Compound; Space group; System; Theory; Remark; Result
YO2; C2/m; on the lattice of LuO2; DD-r2SCANH; -; calculated E_g^dir 7.215 eV
SrGe2Te3; P-3m1; -; DFT-r2SCAN; -; electron effective mass 0.22 m_0
SrTiNb2O8; C2/m; -; DFT-r2SCAN; -; atomic volume 15.6 Å³/atom
Zr3Ge3N8; R-3m; -; r2SCANh; -; calculated energy gap 2.24 eV
MoPbO2; C2/m; -; r2SCAN+rVV10; -; "v_L (polycrystal) 4.054 km s⁻¹; isotropic aggregate V_S 1.709 km s⁻¹; Debye temperature (elastic) 229.6 K"
SrCaLa4In2N2; I4/mmm; +2.4% uniaxial strain along [110]; DFT-r2SCAN; -; min. optical phonon freq. at Γ (imag. as negative) -89.54 1/cm
AuGa5; P-62m; -; DFT-r2SCAN; without LO-TO splitting; highest Γ-point phonon frequency 166 1/cm
Na2LiAg2AuC6; C2; -; r2SCAN+D4; -; hole conductivity effective mass (directional harmonic mean) 2.270 m_0
Zr2TaSn; Cmcm; -; DFT-PBEsol; -; min. optical phonon freq. at Γ (imag. as negative) 75.73 1/cm
MnGa2S4; P-3m1; -; DFT-HSE06; not the ground state; net spin moment 0.71 μ_B/atom
MoNi5; Cmmm; at 8 GPa; DFT-r2SCAN; -; atomic volume 10.9 Å³/atom
CsBaBr3; I4/mcm; -; HISS; -; min. optical phonon freq. at Γ (imag. as negative) -27.26 1/cm
In2ZrCl6; P-3m1; -; rVV10; -; incompressibility 22 GPa
IrNi; P4/mmm; -; DFT (LDA); -; "N(E) within ~0.2 eV of E_F 1.178 states/eV per atom; ⟨v_F⟩ 3.735 10⁵ m/s"
BaLuO6I; P312; -; PBEsol+D3(BJ); -; atomic volume 16.3 Å³/atom
SrCoZn6; P4/mmm; -; DFT-r2SCAN; -; net spin moment 0.19 μ_B/atom